{"formula": "In_i near the a-Al₂O₃/a-InGa₃Zn₂O₈ interface", "case": "1.7 Å into amorphous InGa₃Zn₂O₈ from interface 1, bonded to 5 O at charge +3 and to 3 O + 1 Zn at charge +1", "xc": "HSE06 hybrid DFT", "remark": "one site in one model", "total spin magnetisation in charge state +1 [μ_B]": 0.00, "shortest bond length of the In atom, to O, charge state +1 [angstrom]": 2.136, "IAO-based partial atomic charge on In at total charge +1 [e]": 0.45}